compound & space group & system & method & remark & result & experiment \\
\hline
Mg2SbSe2 & P63/mmc & on the lattice of Mg2SbTe2 & PBE+D3(BJ) & doubtful & average DOS within approximately ±0.2 eV of the Fermi level 1.059 states/eV per atom & - \\
rutile-type CrO₂ & - & - & GGA-PBE & not the ground state & average DOS within approximately ±0.2 eV of the Fermi level 0.615 states/eV per atom; largest on-site spin moment 1.624 Bohr magnetons & - \\
ReO3 & P6322 & +1.5% biaxial strain in the (0001) plane & GGA-PBE & - & average DOS within approximately ±0.2 eV of the Fermi level 0.222 states/eV per atom; strain energy per atom 4.831 meV/atom; direction-averaged in-plane stress σ_ip (positive for tension) 4.572 GPa & - \\
rhombohedral CdGeCO & R3m & in the SnGeCO lattice & GGA-PBEsol & - & average DOS within approximately ±0.2 eV of the Fermi level 0.512 states/eV per atom; average v_F 3.116 10⁵ m/s & - \\
rhombohedral FePt₂Ni₄ & R-3m & (0001) in-plane biaxial strain of -2.4% & r²SCAN & - & average DOS within approximately ±0.2 eV of the Fermi level 0.980 states/eV per atom; spin polarisation of the electronic states near the Fermi level -69.92 %; largest on-site spin moment 3.104 Bohr magnetons & - \\
hexagonal ScB₃N₄ & P-6m2 & - & rev-vdW-DF2 & - & average DOS within approximately ±0.2 eV of the Fermi level 0.168 states/eV per atom & - \\
trigonal NbSeTe & P-3m1 & - & PBE+D3(BJ) & - & average DOS within approximately ±0.2 eV of the Fermi level 0.995 states/eV per atom; C11 121.9 GPa; C12 34.42 GPa; C13 18.29 GPa; C33 60.90 GPa; C44 -6.47 GPa & - \\
tetragonal Pt₂LiIn & P4/mmm & - & r²SCAN & - & average DOS within approximately ±0.2 eV of the Fermi level 0.289 states/eV per atom; average v_F 8.595 10⁵ m/s & - \\
trigonal NbWSSe₃ & P3m1 & (0001) in-plane biaxial strain of -3% & GGA-PBE & - & average DOS within approximately ±0.2 eV of the Fermi level 0.548 states/eV per atom & - \\
orthorhombic Ti₂CN & Pmm2 & (100) in-plane biaxial strain of +1.2% & DFT-LDA & - & average DOS within approximately ±0.2 eV of the Fermi level 0.765 states/eV per atom; average v_F 2.191 10⁵ m/s & - \\
rhombohedral Cd₆GaBi & R-3m & - & r²SCAN & - & average DOS within approximately ±0.2 eV of the Fermi level 0.361 states/eV per atom & - \\
Ti3S2Se4 & P3m1 & - & DFT-LDA & - & average DOS within approximately ±0.2 eV of the Fermi level 0.295 states/eV per atom & - \\
tetragonal Pb₂TiTaO₆ & P4/mmm & - & DFT-LDA & - & average DOS within approximately ±0.2 eV of the Fermi level 0.294 states/eV per atom & - \\
hexagonal ZrN & P6₃/mmc & - & GGA-PBE & - & average DOS within approximately ±0.2 eV of the Fermi level 0.276 states/eV per atom & - \\
tetragonal La₃Mn₃Al₂C₂ & P-4m2 & at 4 GPa & r²SCAN & - & average DOS within approximately ±0.2 eV of the Fermi level 0.580 states/eV per atom; spin polarisation of the electronic states near the Fermi level -12.48 %; largest on-site spin moment 3.742 Bohr magnetons & - \\
hcp Ag & P6₃/mmc & - & BLYP & - & average DOS within approximately ±0.2 eV of the Fermi level 0.284 states/eV per atom; average v_F 13.51 10⁵ m/s; polycrystalline shear modulus in the Voigt-Reuss-Hill approximation 20.89 GPa; Hill-averaged Young's modulus 57.53 GPa; C11 106.2 GPa; C12 72.72 GPa & Ag (Fm-3m): Young's modulus 82.7 GPa (293 K, isotropic aggregate); Ag (fcc, Fm-3m): shear modulus 30.3 GPa \\
trigonal Pt₃TeSe₅ & P3m1 & (0001) in-plane biaxial strain of +0.8% & rev-vdW-DF2 & doubtful & average DOS within approximately ±0.2 eV of the Fermi level 0.363 states/eV per atom & - \\
orthorhombic ZrSi & Cmmm & - & GGA-PBEsol & - & average DOS within approximately ±0.2 eV of the Fermi level 0.468 states/eV per atom & - \\
WHfSTe₃ & - & 2D form & DFT-LDA & - & average DOS within approximately ±0.2 eV of the Fermi level 0.489 states/eV per atom & - \\
NaAlTe2 & Amm2 & on the lattice of AgAlTe2 & r2SCAN+rVV10 & - & average DOS within approximately ±0.2 eV of the Fermi level 0.432 states/eV per atom; average v_F 4.718 10⁵ m/s & - \\
ordered Ta₀.₅Nb₀.₅MoSe₄ & - & 2D form & r²SCAN & - & average DOS within approximately ±0.2 eV of the Fermi level 0.490 states/eV per atom & - \\
tetragonal Cu₂In₂SnSb & P-4m2 & (001) in-plane biaxial strain of +3% & GGA-PBEsol & - & average DOS within approximately ±0.2 eV of the Fermi level 0.350 states/eV per atom; strain energy per atom 15.49 meV/atom; direction-averaged in-plane stress σ_ip (positive for tension) 3.736 GPa & - \\
rhombohedral Zr₂CN & R-3m & - & rev-vdW-DF2 & - & average DOS within approximately ±0.2 eV of the Fermi level 0.254 states/eV per atom; average v_F 8.112 10⁵ m/s & - \\
cubic Au₃La & Fm-3m & - & PBEsol+SOC & doubtful & average DOS within approximately ±0.2 eV of the Fermi level 0.352 states/eV per atom & - \\